[HSE06] AuGaTe2 in I-42d: cell volume per atom = 29.9 Å^3/atom